Crystal  Space group  System  Method  Remark  Result
the reaction RuF4* → RuF3* + F* on Ru(0001)  -  -  harmonic transition-state theory on rev-vdW-DF2  this method missed its lab check on barriers  lg(k_fwd/s⁻¹) at 200 °C 10.8; lg(k_fwd/s⁻¹) at 300 °C 11.1; lg(k_fwd/s⁻¹) at 400 °C 11.4; base-10 logarithm of the per-site reverse rate constant in s⁻¹ at 300 °C and unit coverages 6.4
half-Heusler MgPtSb  F-43m  r2SCAN structure  HSE06  -  Sharvin conductance per unit area through the (001) plane 0.654 ×10¹⁵ S/m²; Sharvin conductance per unit area through the (110) plane 0.638 ×10¹⁵ S/m²; Sharvin conductance per unit area through the (111) plane 0.670 ×10¹⁵ S/m²
hydroxylated m-ZrO2(-111) slab carrying 4.5 bridging OH per nm²  -  reaction O-H* + Zr(NMe2)4 → O-Zr(NMe2)3* + HNMe2 (Zr(NMe2)4 = tetrakis(dimethylamido)zirconium) at a full inhibitor layer of (dimethylamino)trimethylsilane (bound by SiMe3(NMe2) + H* → SiC3H9* + C2H7N; 3.0 per nm²), less one molecule per cell,, 1.33 nm² periodic slab model  optB88-vdW//r²SCAN+rVV10  not checked against measurements; a higher saddle may lie on the way; an unconfirmed saddle  transition-state energy referenced to the reactants at infinite separation -0.74 eV; transition-state energy relative to the adsorbed state 0.49 eV; ETS(inhibited) − ETS(uninhibited), each at its best site 1.60 eV
elemental silicon  -  Pd_i  DD-RSH-CAM  -  nearest-neighbour distance dNN of Pd (neighbour: Si), charge 0 2.44 Å